DFT results

| Formula | System | Functional | Mean distance to the nearest neighbour [Å] | Height between the outermost atoms [Å] | Distance from a replaced site to the nearest atom of the rest of the film [Å] |
|---|---|---|---|---|---|
| nickel monosilicide | thin (001)-oriented layer, thickness ≈ 11 Å, Pd substituted for the outermost Ni | DFT-PBEsol | 2.277 | 10.05 | 2.404 |